Calculated properties

At the r²SCAN level, a defect pair of a vacant oxygen site and a hydrogen interstitial defect (Va_O–Hᵢ) in zircon-type ZrSiO₄ (defect charge of +1) (remark: such values missed their lab check; the H fills the vacancy; the frozen core may make Si's shifts 10 to 20% too large) shows an initial-state Si 2p core-level binding energy shift relative to the pristine crystal for an atom 1.6 Å from the defect center of 0.53 eV, an initial-state Si 2p core-level binding energy shift relative to the pristine crystal for an atom 3.2 Å from the defect center of 0.31 eV and an initial-state Si 2p core-level binding energy shift relative to the pristine crystal for an atom 4.0 Å from the defect center of 0.43 eV.